First-principles data

| crystal | case | method | As-Si bond length of the newly formed bond in the product [angstrom] | H-Si bond length of the newly formed bond in the product [angstrom] |
|---|---|---|---|---|
| otherwise H-saturated Si(001)(2×1) containing SB steps without rebonding | reaction AsH2C(CH3)3(g) → AsHC(CH3)3* + H* (dissociative adsorption) at two neighbouring atoms of a step's edge (bare Si and bare Si), 4.73 nm² slab cell | r²SCAN+rVV10 | 2.39 | 1.49 |